v2-sregTM predicts that trigonal CdO<sub>6</sub>SeSn in P312, No. 149 has a calculated band gap of 1.36 eV. OFR2 predicts that Ti2TaCu in P4/mmm has a calculated band gap of 0.00 eV. WC gives Nb6PtAg in Pm-3 a calculated band gap of 0.00 eV. B3LYP predicts that monoclinic GePb<sub>5</sub>Te<sub>6</sub> in C2/m, No. 12 has a calculated band gap of 1.60 eV.